Simulation summary

Crystal	Space group	System	Functional	Largest local magnetic moment on any atom [μB]	Minimum atomic magnetic moment m_min (negative when opposite to the largest moment) [μB]	sum of local magnetic moments per 13-atom cell [μB]
Co	P63/mmc	free-standing 1.19 nm thick (0001) film, 6 atomic layers, with 9.6 H atoms/nm² adsorbed in an ordered layer on the top face	r²SCAN on rescaled PBEsol geometries	1.93	-0.01	21.98